DFT results

| formula | theory | remark | E(substitutional Se) − E(most stable Se state there) [eV] | ΔE(Se_Rh–V_Rh) vs. the lowest-energy Se configuration there [eV] |
|---|---|---|---|---|
| lattice diffusion of Se in Rh | RPBE | the same calculation in r2SCAN missed its lab check | 0.00 | 1.15 |